First-principles data

When SiH3Cl adsorbed on Si-terminated hexagonal MoSi2(10-11) is calculated with r2SCAN+rVV10//rev-vdW-DF2 (remark: the same calculation in rev-vdW-DF2 missed its lab check), the binding energy to the surface (negative if bound) is -0.34 eV and the formation energy referenced to gas-phase SiH4, HCl and H2 is -1.13 eV.
When the elementary step cyclo[C(CH(CH3)2)CH(O)CHC(CH3)CHCH]* -> cyclo[C(CH(CH3)2)CH(O)CHC(CH2)CHCH]* + H* on the Ru(0001) surface is calculated with r2SCAN+rVV10//rev-vdW-DF2 (remark: the same calculation in rev-vdW-DF2 missed its lab check), the Ea from the adsorbed reactant is 0.19 eV.
We ran PBEsol + dilute-defect thermodynamics on the Si self-interstitial in HfSi [Pnma] (remark: not checked against measurements) and found that its low-T effective defect formation energy, E_f^eff, for the on-stoichiometry crystal is 4.60 eV.
We ran transition-state theory on optB88-vdW//r2SCAN+rVV10 on the reaction [C4H10O3Si]H* + Ru(EtCp)2 → [C4H10O3Si]Ru(EtCp)* + EtCpH (Ru(EtCp)2 = bis(ethylcyclopentadienyl)ruthenium) at a full inhibitor layer of butyltrihydroxysilane (bound by Si(nBu)(OH)3 → SiC4H11O3* + H*; 2.8 per nm²), less one molecule per cell, on SiOCH, modeled as methylated amorphous SiO2 with 2.8 Si-CH3 and 1.4 OH per nm² (cell footprint 1.45 nm², gas pressure set to 10 Pa) (remark: not checked against measurements; one patch of a glass that a learned potential made; the separated products may be too high; the slab may have a lower form; with estimated vibrations) and found that its activation energy from the local Arrhenius slope for gaseous product desorption at 250 °C is 1.41 eV and its decadic logarithm of the rate constant for release of the gaseous product from the surface in s⁻¹ at 250 °C is 5.6.